At the PBEsol on HSE06 geometries level, molybdenum at the aluminum position in w-aluminum nitride (charge -1, spin 2, about C1 symmetry, nucleus: Al with 4 N at 1.86 to 1.91 Å, 3.13 Å from the atom with the most spin) (remark: the isotropic part lacks core polarization) shows an a_iso(²⁷Al) of 6.86 MHz and an axial part b of the aluminum-27 hyperfine interaction (A∥ = A_iso + 2b) of 0.43 MHz.